Simulation summary

Sr$_2$SnF$_8$ [C2/m] by r²SCAN -> electron density of states mass 0.77 m_e, effective density of conduction states at 300 K 1.7e+19 per cm³, distance to the next conduction band 3.81 eV, hole mass 3.1 m_e, hole density of states mass 12 m_e, effective density of valence states at 300 K 1e+21 per cm³
Li$_5$CrI$_8$ [Cmmm] by r²SCAN+U+rVV10 -> electron density of states mass 2.5 m_e, effective density of conduction states at 300 K 9.6e+19 per cm³, distance to the next conduction band of its spin 0.10 eV, distance to the conduction bottom of the other spin 1.90 eV, hole mass 1.6 m_e, hole density of states mass 3.3 m_e